DFT results

polar orthorhombic (Pca21) Hf0.5Zr0.5O2 with La on 6.25% of the cation sites and compensating vacancies on 1.56% of the O sites ((001) film at -1% biaxial strain, one quasi-random Hf15Zr15La2O63 cell, lowest unconstrained path found for polarization reversal in 32 formula units) was studied in LDA (remark: not checked against measurements), where its switching barrier equals 34.7 meV per formula unit.
Within GGA-PBEsol, P at the coincidence interface of Mo(110) with Ti-terminated TiN(111) (one solute atom per 0.98 nm², matched at 14:13 surface cells, rotated by 0.8°, TiN strained by 0.2% and -2.7%) (remark: the same calculation in r2SCAN missed its lab check; an idealized interface, with no sites tried inside the TiN) is found to have a Rice-Wang change in the work of separation per solute atom (negative if embrittling) (solute on the Mo fracture surface) of -1.30 eV.
CCHCHC_ads on cobalt (0001) was studied in optB88-vdW//rev-vdW-DF2 (remark: the same calculation in rev-vdW-DF2 missed its lab check), where its formation energy (against CH4(g) and H2(g)) equals 4.71 eV.
Within rev-vdW-DF2//r2SCAN+rVV10, MoO2Cl2 adsorbed on hydroxylated wurtzite ZnO(10-10), with 3.0 terminal OH, 3.0 bridging OH and 3.0 H2O per nm² (coverage 0.75 per nm², reacted: split into MoO3HCl (with OH from the surface, unbound) and Cl (on Zn), 1 Mo-Cl bond opened) (remark: not checked against measurements; other products may be lower) is found to have a reactive adsorption energy from the gas (negative if exothermic) of -1.31 eV.